Calculated properties

TiCo5Pt4 [P4/mmm, No. 123]
functional: PBEsol
density ρ: 14.41 g/cm³
average nearest-neighbour interatomic distance: 2.560 Å
unit-cell parameter a: 3.092 Å
unit-cell edge length c: 13.53 Å
mean Pt-site bond distance (CN = 14): 2.745 Å

Fe6RuGe [P4/mmm]
functional: PBEsol
volume per atom: 11.6 Å^3/atom